We ran RPBE on SiH3Cl adsorbate on a clean NiAl(110) substrate (coverage 1.08 per nm², reacted: split into SiH3 (on Ni) and Cl (on Al and Ni), 1 Si-Cl bond opened) (remark: the same calculation in r2SCAN+rVV10 missed its lab check; other products may be lower) and found that its reactive adsorption energy from the gas (negative if exothermic) is -0.46 eV. When the gas-phase reaction Sn(dmamp)2 + NH3 → Sn(NH2)(dmamp) + Hdmamp (dmamp: 1-dimethylamino-2-methyl-2-propoxo) is calculated with PBE0-D3(BJ) (remark: not checked against measurements; the saddle lies below the separated products; the barrier from the reactants' complex may be much higher), the activation enthalpy at 298 K (one step, from separated reactants) is 48.1 kJ/mol and the activation entropy at 298 K and 1 bar (one step, from separated reactants) is -150 J/(mol K). When the ligand transfer O* + BBr3 → O-BBr2* + Br*, which hands Br to a top Mo atom (originally bonded to 6 O) on unmodified α-MoO3(010) surface (simulation cell with a 1.29 nm² cross-section parallel to the surface) is calculated with HSE06-D3(BJ)//r2SCAN+rVV10 (remark: not checked against measurements; a higher saddle may lie on the way; its electronic state is in doubt; the slab may be too thin), the activation barrier (from the adsorbed state) is 0.53 eV and the overall barrier (largest rise from any state to a later one) is 0.53 eV. We ran r2SCAN-D4//PBE0-D3(BJ) on the gas-phase reaction Ru(C6H6)(tmm) → Ru(C6H6) + tmm (tmm: trimethylenemethane) (remark: not checked against measurements; a species has a lower, rearranged form) and found that its reaction enthalpy at 298 K is 465.7 kJ/mol. We ran ωB97M-V without VV10//ωB97X-D3(BJ) on gaseous BiI3 (name: bismuth triiodide) (remark: not checked against measurements) and found that its mean static electronic polarizability is 23.4 Å³. When RhI3 adsorbed on Si-terminated MnP-type RhSi(011) (axes b < a < c) is calculated with optB88-vdW//rev-vdW-DF2 (remark: the same calculation in rev-vdW-DF2 missed its lab check on binding energies), the harmonic free energy of adsorption at 10 Pa (200 °C) is -3.59 eV, the harmonic free energy of adsorption at 10 Pa (300 °C) is -3.30 eV and the harmonic free energy of adsorption at 10 Pa (400 °C) is -3.01 eV. When a freestanding 1.12-nm-thick (110)-oriented thin film of Mo in Im-3m, #229 (slab of 5 atomic layers, ordered F adlayer (7.1 atoms/nm²) on the top surface, 300 K, transport along [001]) is calculated with RPBE on rescaled r2SCAN geometries (remark: not checked against measurements), the ballistic conductance per width is 15.0 G₀/nm, the ballistic conductance per cross-sectional area is 1.03 ×10¹⁵ S/m², the ratio to the bulk's ballistic conductance per area is 0.829, the ratio to the bulk's conductivity (at the same constant relaxation time) is 0.631 and the ratio to the clean film's ballistic conductance (along the same crystal direction) is 0.757. We ran rev-vdW-DF2//r2SCAN+rVV10 on the reaction [C5H9O2]* + Hf(NMe2)4 → NMe2* + [C5H9O2]Hf(NMe2)3 (Hf(NMe2)4 = tetrakis(dimethylamido)hafnium) at a full inhibitor layer of pivalic acid (bound by tBuCOOH + OH* → C5H9O2* + H2O; 2.8 per nm²), less one molecule per cell, on amorphous SiO2 with 4.1×10¹⁴ OH/cm² (cell footprint 1.45 nm²) (remark: not checked against measurements; one patch of a glass that a learned potential made; the slab has a lower form) and found that its reaction energy (from the separated reactants to the adsorbed products) is -1.27 eV. We ran r2SCAN+rVV10 on the reaction O-H* + SiPh(OMe)3 → O-SiPh(OMe)2* + MeOH (first ligand exchange) on hydroxylated monoclinic HfO2(-111) surface with terminal and bridging OH densities of 2.3 and 2.3 nm⁻², respectively (cell cross-section 1.31 nm² parallel to the surface) and found that its length of the new Si-O bond in the product is 1.80 Å. We ran PBEsol on the Si-terminated fluorite CoSi2(111) / 11.4 Cl atoms per nm² / Si-terminated fluorite CoSi2(111) junction (listed from the bottom up, close-packed rows parallel, the two leads twinned) (remark: the same calculation in r2SCAN missed its lab check; an idealized interface; a small or negative work is unsure) and found that its work of separation (at the weakest cut) is 0.06 J/m². We ran rev-vdW-DF2 on the reaction IrCp(CO)2(g) + 5 NH3(g) → Ir(s) + 5 HCN(g) + 2 CO(g) + 15/2 H2(g) (remark: this method missed its lab check, putting depositions too far uphill) and found that its electronic reaction energy is 11.22 eV, its reaction free energy with each gas at 1 bar (200 °C) is 3.89 eV, its reaction free energy with each gas at 1 bar (300 °C) is 2.74 eV and its reaction free energy with each gas at 1 bar (400 °C) is 1.58 eV. When HfO2 in the monoclinic P21/c phase with cation-site fractions of 6.25% Gd and 3.12% Si and a compensating O-site vacancy fraction of 1.56% (cell and ions relaxed to zero stress, single Hf29Gd2SiO63 SQS cell) is calculated with LDA (remark: not checked against measurements), the mean optical permittivity is 4.87. When an extra H2O (molecular or dissociated to form two hydroxyls) in amorphous In2O3 (at a site beside a void where it rests at charge 0 as two hydroxyls, with O bonded to In at 2.14 Å, In at 2.21 Å, In at 2.64 Å, and O bonded to In at 2.25 Å, In at 2.29 Å, In at 2.30 Å) is calculated with DD-PBE0 (remark: a learned potential made the glass; not checked against measurements, and a related check on crystals missed; one site in one model; includes a lasting rearrangement of the glass), the energy as two hydroxyls less that as the whole molecule is -0.87 eV. When a C atom (in C4H10Al; bonded to 3 H and C; one of 2 alike) of reacted AlEt3 (split into C4H10Al (on Ni) and C2H5 (on Si)) on bare NiSi(010), in the setting Pnma, whose b is the shortest axis (coverage 0.89 per nm²) is calculated with r2SCAN ΔSCF on r2SCAN+rVV10 geometries (remark: not checked against measurements; the thin slab distorts; the surface is metastable, as it has a lower form; other products may be lower), the core-level C 1s binding-energy shift (relative to C bonded to 3 H and C in gaseous AlEt3, after adding the adsorbate-free surface's work function) is -1.14 eV, the initial-state part of the C 1s shift (relative to C bonded to 3 H and C in gaseous AlEt3, after adding the adsorbate-free surface's work function) is 0.56 eV and the final-state (screening) part of the C 1s shift (relative to C bonded to 3 H and C in gaseous AlEt3, after adding the adsorbate-free surface's work function) is -1.70 eV. When the aqueous cleavage of the Si-N bond of Si(NH2)3-NHSiH3 (a cluster model of silicon nitride) by HF with acetic acid (3 further explicit waters, etchant at 1 mol/L, its parts already together, associative path) is calculated with ωB97M-V/C-PCM//B3LYP-D4 (remark: this method missed its lab check; probably overstates the barrier, as another protonated group would leave first; ωB97M-V's Si-N barriers are far below those from measured etch rates), the Gibbs energy barrier at 25 °C (largest rise from the reactants or any minimum reached first) is 31.1 kJ/mol and the log10 of the Eyring rate per bond in s⁻¹ (25 °C, 1 mol/L of preassociated etchant) is 7.3. When TiO2 (rutile phase, 8-f.u. supercell, 1 Ti replaced with Zr) (coherent (110) epilayer on RuO2, space group C2, axes referred to the ideal rutile cell, a ≤ b) is calculated with LDA (remark: not checked against measurements; functionals give different space groups; for one orientation of the dopants; the cell is polar, so this may be a frozen ferroelectric's response; undoped rutile TiO2 comes out much too soft; includes local shifts around the defects), the ionic polarization from formal charges is 4.1 μC/cm².